DFT results

Crystal & Symmetry & Method & Enthalpy of formation [eV/atom] \\
\hline
Ag1 Sb1 Y1 & F$\bar{4}$3m & r2SCAN+rVV10 & -0.55 \\
Ba1 In1 Pd2 & Pmmn & r²SCAN & -0.70 \\
Ba3 F16 Mg4 Sr1 & Cm & r²SCAN & -4.01 \\
B1 Cu1 Hg2 S4 & I$\bar{4}$ & r²SCAN & -0.31 \\